DFT results

monoclinic ordered WSTe₀.₇₅Se₀.₂₅ (space group Cm), -2.4% uniaxial strain parallel to [010]
functional: r2SCAN+D3(BJ)
d_max from W to its first coordination shell: 2.702 Å
average transverse strain: 0.429 %

tetragonal La₄O₃ (space group I4/mmm), biaxially strained by +0.5% in the (001) plane
functional: MN15-L
DOS near E_F (about ±0.2 eV): 0.645 states/eV per atom

trigonal SnPt₂S₃Se₃ (space group P3m1), biaxially strained by -1.6% in the (0001) plane
functional: evGW0@r2SCAN
calculated lowest direct bandgap: 1.899 eV

trigonal Al₃SbAs₂ (space group P3̄m1), P3̄m1 ordered phase, 33% dissimilar pairs
functional: PBEsol
volume per atom: 19.7 Å^3/atom

monoclinic Ba₂BiTaO₆, +2% strain along [100], no Poisson relaxation
functional: PBEsol
average nearest-neighbor distance: 2.170 Å
minimum first-shell coordination distance d_min of O: 2.000 Å
d_max from O to its first coordination shell: 2.009 Å

orthorhombic Fe₃Co₃Pt₂ (space group Fmmm)
functional: r2SCAN
remark: doubtful: it relaxed to a cell whose proportions differ from the given one's by over 8%
net magnetization: 1.96 μB per atom

Sc4FeAl3 (space group P4/mmm), +2.4% biaxial strain in the (001) plane
functional: PBEsol
volume per atom: 17.9 Å^3/atom

trigonal B₄P₃As (space group P3m1), strained +1.2% in shear between [112̄0] and [11̄00]
functional: GFN1-xTB (tight binding)
strain-induced change in total energy: 0.783 meV atom⁻¹
τ_shear: 1.706 GPa

orthorhombic YZn₂Al (space group Cmcm)
functional: PET-OMAD-S (machine-learned potential)
enthalpy of formation: -0.43 eV per atom

trigonal Ba₂Cu₆In (space group P3̄m1)
functional: r2SCAN+D4+SOC
DOS near E_F (about ±0.2 eV): 0.485 states/eV per atom

trigonal TiRuCo₂Si₅ (space group P3m1)
functional: r2SCAN
calculated band gap E_g: 0.00 eV

orthorhombic Co₂PtNi (space group Amm2)
functional: EAM (force field)
G_H: 58.49 GPa
aggregate Young's modulus Y (VRH): 160.5 GPa
Poisson's ratio (Voigt–Reuss–Hill average): 0.372
v_L (polycrystal): 4.648 km/s
polycrystalline transverse sound velocity: 2.100 km/s
Θ_D (elastic): 311.2 K

rhombohedral In₇NAs₆ (space group R3m), biaxially strained by +0.8% in the (0001) plane
functional: MACE-MPA-0 (machine-learned potential)
volume per atom: 27.9 Å^3/atom

rhombohedral La₂Te₂S (space group R3̄m)
functional: r2SCAN+D4
volume per atom: 35.9 Å^3/atom

tetragonal Ta₂PdSi₂ (space group P4/mbm)
functional: SevenNet-l3i5 (machine-learned potential)
softest optical mode frequency at q = 0 (negative if unstable): 68.86 cm⁻¹

La2AsPO8 (space group I-4)
functional: r2SCAN
volume per atom: 12.9 Å^3/atom

C10H10O4Te2 (space group P-1), at 1.5 GPa
functional: rVV10
remark: doubtful: the cell isn't fully relaxed
volume per atom: 10.4 Å^3/atom

Zn3SeTe2 (space group C222)
functional: r2SCAN
volume per atom: 24.1 Å^3/atom

cubic FeAl (iron monoaluminide) (space group Pm3̄m), +2% strain along [110], no Poisson relaxation
functional: PBEsol+DMFT
largest persistent d-electron local moment in the paramagnet: 0.625 μB
maximum short-time (τ = 0) d-shell moment: 1.749 μB
quasiparticle mass enhancement: 1.788

tetragonal KLiSeO₄ (space group I4̄m2)
functional: r2SCAN
volume per atom: 23.4 Å^3/atom

alpha-sodium monouranate, strained +1.5% in shear between [100] and [010]
functional: PBEsol
remark: without LO-TO splitting
highest Γ-point phonon frequency: 747 cm⁻¹

rhombohedral NaZnF₃ (sodium zinc fluoride) (space group R3c)
functional: PBEsol
elastic stiffness constant C33: 94.21 GPa
elastic stiffness constant C44: 32.76 GPa
Poisson's ratio (Voigt–Reuss–Hill average): 0.333
v_L (polycrystal): 5.436 km/s
polycrystalline transverse sound velocity: 2.719 km/s
Θ_D (elastic): 396.1 K

rock-salt CdTe (space group Fm-3m), +1.6% uniaxial strain along [001]
functional: PBEsol
calculated band gap E_g: 0.00 eV
measured: unstrained CdTe (zinc blende, F-43m): band gap 1.47 eV (298 K)

tetragonal ScPt₂Cd (space group P4/mmm)
functional: r2SCAN
remark: doubtful: differences from other cells or methods may come from unequal k-meshes, smearings or other settings
elastic stiffness constant C44: 62.75 GPa

Li2PbGeS3Se (space group Cc)
functional: optB86b-vdW
calculated band gap E_g: 2.03 eV

orthorhombic RuPd₄PtSi₃ (space group Amm2)
functional: PBEsol
volume per atom: 14.0 Å^3/atom

tetragonal CaHfNb₂O₈ (space group I4̄m2)
functional: SCAN+rVV10
remark: doubtful: it includes the strain energy of another functional's geometry
enthalpy of formation: -3.22 eV per atom

monoclinic GaAl₃BN₅ (space group Cm)
functional: HSE06
a: 9.907 Å
cell parameter along the b axis: 2.999 Å
lattice parameter c: 7.356 Å
calculated density: 4.018 g/cc
average nearest-neighbor distance: 1.768 Å
conventional unit cell angle β: 118.9 deg

orthorhombic InGa₂Sc₃N₆ (space group Amm2), biaxially strained by +2% in the (001) plane
functional: PET-MAD-S 1.6 (machine-learned potential)
strain-induced change in total energy: 6.913 meV atom⁻¹
⟨σ_∥⟩ (tension positive): 4.290 GPa

cubic EuRh₂ (space group Fd3̄m), biaxially strained by -3.6% in the (001) plane
functional: PBEsol+U
DOS near E_F (about ±0.2 eV): 1.369 states/eV per atom
DOS spin polarization near E_F: 44.17 %
maximum local spin moment: 6.686 μB

WC-type ruthenium monoboride, -0.8% uniaxial strain parallel to [112̄0]
functional: OFR2
DOS near E_F (about ±0.2 eV): 0.269 states/eV per atom
Fermi-surface average of v_F: 6.740 10⁵ m/s
strain-induced change in total energy: 0.998 meV atom⁻¹
longitudinal stress in uniaxial tension (+) or compression (−): -3.890 GPa

orthorhombic HfMo₅ (space group Cmmm), at the lattice parameters of TiMo₅
functional: HISS
DOS near E_F (about ±0.2 eV): 0.339 states/eV per atom